r²SCAN gives V3W5 (P4/mmm) a density of states within about 0.2 eV of the Fermi level of 0.515 states/eV per atom.

r²SCAN gives the Y2RhSi2 (010) surface (C2/m, No. 12) (8.3 Å slab) a density of states within about 0.2 eV of the Fermi level of 0.658 states/eV per atom.

r2SCAN+SOC gives Cd substituting for Sn in D019 Ti3Sn (P63/mmc) (1 in 6) a substitution energy of 1.30 eV.

PBEsol predicts that the (10-10) surface of Y3RhPd2Sn3 (P-62m) (13.0 Å film) has a surface energy of 1.46 J/m2.